Q: What does DFT (PBEsol) give for AlAs in F-43m, #216 (in hydrostatic tension) (remark: not checked against measurements)?
A: The ideal strength under isotropic triaxial tension (first maximum of the Cauchy stress) is 11.8 GPa and the mean linear engineering strain at peak stress is 16 %.